DFT results

stannite Cu2HgSnTe4, +1.2% uniaxial strain parallel to [001] by DFT-HSE06 -> computed minimum direct band gap 0.345 eV
Cs2SrZn2S4 (space group C2/m) by DFT-HSE06 -> computed minimum direct band gap 3.553 eV
Mg2GeO4 (space group I-42d), (001) biaxial strain, ε = -3% by DD-r2SCANH -> computed minimum direct band gap 7.040 eV; vs experiment: Mg2GeO4 (spinel, Fd-3m): optical gap 5.1 eV (film, spectroscopic ellipsometry)
Zn5HgSSe5 (space group R3), on the lattice of Cd5HgSSe5 by DFT-HSE06 -> computed minimum direct band gap 1.228 eV
Hg3ZnSTe3 (space group R3m) by DFT-HSE06 -> computed minimum direct band gap 0.501 eV, directional harmonic mean hole mass ⟨1/mh*⟩⁻¹ 0.218 m0
Li2SnGeSe4 (space group Cm) by PBE0 -> computed minimum direct band gap 2.890 eV
C14H12F12I2N2 (space group P-1), at 2 GPa by DFT (LDA) -> computed minimum direct band gap 3.670 eV
Zn5In2Se8 (space group I-4m2) by DFT-PBEsol -> computed minimum direct band gap 0.903 eV
C6Cl4S6Fe2 (space group C2/m), at 2 GPa by DSH -> computed minimum direct band gap 4.186 eV
LuCuO2 (space group R-3m) by DSH -> computed minimum direct band gap 5.091 eV
Be2Mg3Se2Te3 (space group R3m), -2% biaxial strain in the (0001) plane by DFT-r2SCAN -> computed minimum direct band gap 1.830 eV
AgHF2 (space group P6_3/mmc) by DFT-HSE06 -> computed minimum direct band gap 3.726 eV, directional harmonic mean hole mass ⟨1/mh*⟩⁻¹ 5.151 m0, Voigt–Reuss–Hill shear modulus 5.56 GPa, Young's modulus E in the Hill approximation 15.90 GPa, C11 42.39 GPa, C12 30.82 GPa
Pb2SnSTeSe (space group Cm) by r2SCANh -> computed minimum direct band gap 0.993 eV
Sr2CdSb2 (space group Cmc21) by DFT-r2SCAN -> computed minimum direct band gap 1.044 eV
ScGa2BN4 (space group R3m) by mTASK -> computed minimum direct band gap 3.260 eV
Sn3CdS4 (space group P-43m) by DFT-r2SCAN -> computed minimum direct band gap 0.820 eV
Ag3P11 (space group Cm), +2% biaxial strain in the (100) plane, other dimensions held by r2SCANh -> computed minimum direct band gap 1.934 eV, median optical excitation energy 4.817 eV
BeCd3Se2Te2 (space group Pmm2) by r2SCAN0 -> computed minimum direct band gap 2.464 eV
Al3ScO6 (space group R-3) by DD-r2SCANH -> computed minimum direct band gap 7.600 eV
MgCl2, sheet, -0.5% biaxial strain in its plane by DFT-r2SCAN -> computed minimum direct band gap 7.086 eV
CSe2 (space group P42/mnm) by HSE12 -> computed minimum direct band gap 3.529 eV
AlWN3 (space group Pmc21) by RS-DDH -> computed minimum direct band gap 2.635 eV, median optical excitation energy 6.203 eV
C6H4F8N2O6 (space group P-1), at 1 GPa by HSE06+D3 -> computed minimum direct band gap 6.349 eV
PbSiCl6 (space group Fm-3m) by DFT-HSE06 -> computed minimum direct band gap 3.152 eV